Simulation summary

When CCHCH2CCCHCHC* dissociation into CHCCCH2CHC* and CHC* on Rh(211) is calculated with harmonic transition-state theory on RPBE//rev-vdW-DF2, the log10 of the forward rate constant in s⁻¹ at 200 °C is 2.0, the log10 of the forward rate constant in s⁻¹ at 300 °C is 4.0, the log10 of the forward rate constant in s⁻¹ at 400 °C is 5.4 and the log10 of the reverse rate coefficient in s⁻¹ per surface site at 300 °C, for unit coverages of the reacting species is -1.9.